Simulation summary

Formula; Symmetry; Case; Functional; Remark; Result
(11-20)-oriented MoZr3N4 surface; P-6m2; 6.2 Å thick film; r²SCAN; -; workfunction 3.7 eV
YAg3AuIn; R3m; -; PBE; doubtful: it includes the strain energy of another functional's geometry; formation energy per atom -0.3 eV atom⁻¹
Sb; -; (10-11) film, about 11 Å thick, with In for the outermost Sb; PBE; -; "average distance from each atom to its closest neighbor 2.863 angstrom; z_max − z_min of the atomic positions 8.380 angstrom; nearest-neighbour separation between a substitutional atom and the host film 2.794 angstrom"
PtSnTiSe6; Cm; ultrathin sheet, 1-layer slab; PBE+D3(BJ); -; "average distance from each atom to its closest neighbor 2.548 angstrom; z_max − z_min of the atomic positions 3.268 angstrom; lattice parameter along the a axis 3.698 angstrom; lattice parameter b 18.49 angstrom"
NbWTe4; P-6m2; neutral W-on-Te antisite (next to 3 Nb), 24-atom cell; rev-vdW-DF2; -; "mean outward displacement of first-shell atoms from the defect site -0.203 angstrom; largest atomic shift in the host crystal 0.216 angstrom"
face-centered cubic platinum; -; -; WC; -; electronic DOS in a window of about ±0.4 eV centered on the Fermi energy 1.557 states/eV per atom
Fe; R-3m; Co substituting for Fe, under +4.5% of biaxial strain in the (111) plane, 11.1% Co; PBEsol; -; "electronic DOS in a window of about ±0.4 eV centered on the Fermi energy 0.830 states/eV per atom; DOS spin polarization near E_F 11.07 %; M_tot per cell 20.7 μB; highest spin magnetic moment among all atomic sites 2.415 μB"
BN; Fmm2; sheet, 5 layers; LDA; -; harmonic mean of the directional hole effective masses 0.902 m₀
TiNbGe4; C2; Sc substituting for Ti, 1 in 5; r²SCAN; doubtful: it includes the strain energy of another functional's geometry; energy of substitution -0.7 eV
Si6ON7; P1; close pair; PBEsol; -; "calculated largest energy gap near the Fermi level 2.228 eV; calculated energy separation between the highest filled and lowest empty states 2.228 eV"
PtSnS4; P2/m; -; LDA; -; lowest optical phonon frequency at Γ (imaginary shown as negative) 103.5 1/cm
Nb2LiNaO6; R3; -; PBE; -; "density ρ 4.409 g/cm^3; average distance from each atom to its closest neighbor 1.958 angstrom; lattice parameter along the a axis 5.389 angstrom; cell parameter along the c axis 14.00 angstrom; average distance from Li to its 6 nearest neighbors 2.227 angstrom; average distance from Na to its 6 nearest neighbors 2.419 angstrom"